Ni2Al3 in P-3m1, interstitial Br, another low site, Br next to 6 Al and 1 Ni, host Ni displaced off the lattice sites, 0.78 Å from the nearest ideal Ni site by DFT-r2SCAN → smallest ħω of the three localized Br modes in a rigid host lattice 15 meV, Br vibrational energy ħω (middle of three modes, frozen host lattice) 19 meV, highest Br vibrational frequency ħω in the rigid-lattice approximation 24 meV